Simulation summary

Sn2Al3MnSc3 in P-62m; DFT-r2SCAN; electric field gradient V_zz at Sc: 0.59 ×10²¹ V/m²; electric field gradient asymmetry η at the scandium nucleus: 0.62; magnitude of the Sc quadrupole coupling constant: 3.13 MHz; highest zero-field quadrupole resonance frequency of the Sc nuclei: 0.643 MHz; electric field gradient V_zz at Mn: -0.49 ×10²¹ V/m²; electric field gradient asymmetry η at the manganese nucleus: 0.00
SnTiMnO6 in P42nm; r²SCAN+U; electric field gradient V_zz at Mn: -0.66 ×10²¹ V/m²; electric field gradient asymmetry η at the manganese nucleus: 0.85; magnitude of the Mn quadrupole coupling constant: 5.28 MHz; highest zero-field quadrupole resonance frequency of the Mn nuclei: 1.43 MHz; electric field gradient V_zz at Ti: 2.08 ×10²¹ V/m²; electric field gradient asymmetry η at the titanium nucleus: 0.85
AuNaRbAs in P21/m; r²SCAN+rVV10; mean Bader basin volume V_Bader of Rb: 27.0 Å3; mean Bader basin volume V_Bader of Na: 11.3 Å3; mean Bader basin volume V_Bader of Au: 29.7 Å3; mean Bader basin volume V_Bader of As: 40.4 Å3
Ga3Pt4Sr2P in P-4m2; DFT-r2SCAN; Fermi-level DOS including spin-orbit effects: 0.42 per eV per atom
CdSiAsP in I212121; GW (G₀W₀@r²SCAN); calculated E_g^dir: 1.97 eV; quasi-particle pole strength at the valence band top: 0.77; renormalisation factor Z at the conduction-band minimum: 0.79; calculated electronic band gap E_g with SOC included: 1.95 eV; calculated lowest direct bandgap including spin-orbit interaction: 1.95 eV
Al8Zr3Hf in P3m1; DFT-r2SCAN; CIELAB lightness L*: 79; a* (CIELAB colour): -1; colour coordinate b*: 0.00; C*: 1
CdN2H6F2 in C2/m; r²SCAN+rVV10; calculated energy band gap: 4.03 eV
Nb2Tl4O7 in P-3m1; r²SCAN+rVV10 shifted to the HSE06 gap; zero-frequency electronic refractive index: 2.18; electronic contribution to the dielectric constant: 4.76; refractive index at a wavelength of 589 nm: 2.27; birefringence in the long-wavelength limit: 0.094; birefringence (λ = 589 nm): 0.114; Abbe coefficient: 18
La4BiSb2 in I-42d; r²SCAN+rVV10; shear modulus of elasticity: 28.5 GPa; Young's modulus of elasticity: 71.5 GPa; ν: 0.25; density: 7.25 g/cm³; bulk modulus: 48.4 GPa; universal elastic anisotropy index: 0.29
Mg5Sc2Y in I4/mmm; DFT-r2SCAN; calculated energy band gap: 0.00 eV
InZn2Pt in P63/mmc; DFT-r2SCAN; In 5p orbital occupancy per atom: 2.7; centroid of the occupied In 5p PDOS (E_F = 0): -3.85 eV
YNiSO7H3 in Pnma; r²SCAN+U; mean Bader basin volume V_Bader of Y: 12.4 Å3; mean Bader basin volume V_Bader of Ni: 8.8 Å3; mean Bader basin volume V_Bader of H: 1.9 Å3; mean Bader basin volume V_Bader of S: 3.5 Å3; mean Bader basin volume V_Bader of O: 14.2 Å3